Simulation summary

Q: What does DFT-r2SCAN give for intermetallic La3Pd2Ga2 (Pbcm, #57)?
A: The average Bader volume per La atom is 24.4 Å³, the average Bader volume per Pd atom is 23.8 Å³ and the average Bader volume per Ga atom is 24.1 Å³.

Q: What does r2SCAN+rVV10 give for C14H12N2O3S (P-1, #2)?
A: The average Bader volume per C atom is 10.2 Å³, the average Bader volume per H atom is 6.0 Å³, the average Bader volume per O atom is 17.2 Å³, the average Bader volume per N atom is 13.0 Å³ and the average Bader volume per S atom is 5.8 Å³.

Task: estimate the DFT-r2SCAN result for ReNaK2Cs2O6 (C2/m, #12).
Answer: average Bader volume per Cs atom 31.4 Å³, average Bader volume per K atom 18.4 Å³, average Bader volume per Na atom 10.3 Å³, average Bader volume per Re atom 8.8 Å³ and average Bader volume per O atom 15.9 Å³

Task: estimate the r2SCAN+rVV10 result for the sodium neptunium iodide Na2NpI6 (R-3, #148).
Answer: average Bader volume per Na atom 10.0 Å³, average Bader volume per Np atom 21.2 Å³ and average Bader volume per I atom 51.8 Å³

Task: estimate the r2SCAN+rVV10 result for C11H18CdO10 (P-1).
Answer: average Bader volume per Cd atom 15.0 Å³, average Bader volume per H atom 4.3 Å³, average Bader volume per C atom 8.3 Å³ and average Bader volume per O atom 16.4 Å³

Q: What does r2SCAN+U give for CdWSbO6 (P42nm)?
A: The average Bader volume per Cd atom is 13.4 Å³, the average Bader volume per W atom is 9.9 Å³, the average Bader volume per Sb atom is 9.3 Å³ and the average Bader volume per O atom is 12.8 Å³.

Q: What does DFT-r2SCAN give for the scandium antimonide Sc7Sb (Fm-3m, #225)?
A: The average Bader volume per Sc atom is 19.8 Å³ and the average Bader volume per Sb atom is 41.5 Å³.

Task: estimate the r2SCAN+rVV10 result for C12H13IN2O4 (P21, #4).
Answer: average Bader volume per C atom 10.0 Å³, average Bader volume per H atom 4.4 Å³, average Bader volume per O atom 17.6 Å³, average Bader volume per N atom 14.7 Å³ and average Bader volume per I atom 44.4 Å³

Q: What does DFT-r2SCAN give for intermetallic CaNi2Al3 (Cmcm, #63)?
A: The average Bader volume per Ca atom is 14.7 Å³, the average Bader volume per Ni atom is 24.0 Å³ and the average Bader volume per Al atom is 12.0 Å³.

Q: What does DFT-r2SCAN give for intermetallic Sc2Pd4Al3 (Cmce, #64)?
A: The average Bader volume per Sc atom is 11.6 Å³, the average Bader volume per Pd atom is 25.5 Å³ and the average Bader volume per Al atom is 8.0 Å³.

Q: What does DFT-r2SCAN give for Sr2AuAl (P21/m)?
A: The average Bader volume per Sr atom is 23.5 Å³, the average Bader volume per Au atom is 45.8 Å³ and the average Bader volume per Al atom is 33.8 Å³.

Task: estimate the DFT-r2SCAN result for intermetallic Y4PdPt5 (C2/m, #12).
Answer: average Bader volume per Y atom 14.6 Å³, average Bader volume per Pd atom 19.2 Å³ and average Bader volume per Pt atom 25.3 Å³